First-principles data

BH2 coadsorbed with acac on Ir(111) (acac preadsorbed at 3.1 nm⁻²), 1.61 nm² cell, acac: acetylacetonate
functional: r2SCAN+rVV10//rev-vdW-DF2
remark: the same calculation in rev-vdW-DF2 missed its lab check on clean surfaces; the layer rearranges into a lower form than its reference; an adsorbed state may be short-lived; the layer has a lower arrangement that the search missed; the search may have missed a lower arrangement of the layer; the clean surface's cell may differ in width
adsorption energy relative to that on the clean surface (positive = destabilized): 0.53 eV